First-principles data

orthorhombic Cl5 H1 K2 Sn1 (#36) | r²SCAN+rVV10 | hydrogen 1s band centre (filled states only, valence band top at zero): -7.00 eV | 3p orbital population per Cl atom (occupied states): 5.6 | chlorine 3p band centre (filled states only, valence band top at zero): -2.66 eV
orthorhombic Bi1 Cr2 O8 Rb1 (#52) | DFT (r2SCAN) | ΔH_f: -1.9 eV atom⁻¹